Compound, Symmetry, Method, Calculated band gap [eV]
ullmannite-type BiIrS, -, HSE, 1.4
As₃₂Sb₆Si₁₆Te₉, "P-3, trigonal", HSE, 0.5